Computed values

With r2SCAN+rVV10, we obtain for C26H28N6 in P-1, no. 2 a mean C Bader volume of 9.8 Å3, a mean H Bader volume of 6.7 Å3 and a mean N Bader volume of 14.3 Å3. With r²SCAN, we obtain for SrLa3MgAlO8 in Amm2, no. 38 an elastic constant C44 of 91.2 GPa, an elastic constant C55 of 92.2 GPa and an elastic constant C66 of 95.6 GPa.